Computed values

We ran MGGAC on Rb2CdF4 in I4/mmm, #139 and found that its direction-averaged hole mass m_h (harmonic mean) is 1.033 m0. When Ag3AuSe2 in R-3c, #167 is calculated with r2SCAN, the direction-averaged hole mass m_h (harmonic mean) is 0.381 m0. We ran r2SCAN on Cs4Zn4As3P in Imm2, #44 and found that its direction-averaged hole mass m_h (harmonic mean) is 0.157 m0, its highest zone-center phonon frequency of the computed cell is 302.8 cm⁻¹ and its mixing enthalpy with respect to P63/mmc CsZnP and P63/mmc CsZnAs is 2.619 meV atom⁻¹. We ran r2SCAN on LiGeP in R3m, #160 (remark: doubtful) and found that its direction-averaged hole mass m_h (harmonic mean) is 0.279 m0. When Al7P5Sb2 in R3m is calculated with r²SCAN+SOC (remark: doubtful: the gap is so narrow that the bands may be inverted), the direction-averaged hole mass m_h (harmonic mean) is 0.265 m0. When Sr3AlPO3 in P63/mmc is calculated with mTASK (remark: doubtful), the direction-averaged hole mass m_h (harmonic mean) is 1.085 m0. When CsRbNa2S2 in P4mm is calculated with LDA, the direction-averaged hole mass m_h (harmonic mean) is 1.169 m0. When Fr2NaGaCl5F in I4mm, #107 is calculated with PBEsol, the direction-averaged hole mass m_h (harmonic mean) is 1.326 m0, the arithmetic mean of the Voigt and Reuss shear moduli is 11.83 GPa, the VRH-averaged elastic modulus E is 30.28 GPa, the highest zone-center phonon frequency of the computed cell is 441.8 cm⁻¹, the ν_H is 0.280 and the v_L (polycrystal) is 2.879 km s⁻¹. When MgLi2SiTe4 in I-42m, #121 is calculated with OFR2 (remark: doubtful), the direction-averaged hole mass m_h (harmonic mean) is 1.024 m0. When CsSnH in Ama2, #40 is calculated with PBEsol, the direction-averaged hole mass m_h (harmonic mean) is 1.523 m0, the arithmetic mean of the Voigt and Reuss shear moduli is 6.21 GPa, the VRH-averaged elastic modulus E is 16.06 GPa, the ν_H is 0.293 and the v_L (polycrystal) is 2.221 km s⁻¹. When ScPtP in F-43m, #216 is calculated with TM (remark: doubtful: the gap is so narrow that the bands may be inverted), the direction-averaged hole mass m_h (harmonic mean) is 0.127 m0. We ran WC on ordered Mg0.5Zn0.5O in R3m, #160 (-1% equibiaxial strain in (0001)) (remark: doubtful) and found that its direction-averaged hole mass m_h (harmonic mean) is 0.746 m0. When YSc2InN4 in Pmm2, #25 is calculated with optPBE-vdW, the direction-averaged hole mass m_h (harmonic mean) is 0.413 m0. We ran rev-vdW-DF2 on K2Li2HfSe4 in C2/m (remark: doubtful) and found that its direction-averaged hole mass m_h (harmonic mean) is 0.542 m0. When Ag2TeI4 in I4/m, #87 is calculated with v2-sregTM (remark: doubtful), the direction-averaged hole mass m_h (harmonic mean) is 2.514 m0. When SnZrBr6 in R-3, #148 is calculated with TASK (remark: doubtful), the direction-averaged hole mass m_h (harmonic mean) is 1.820 m0.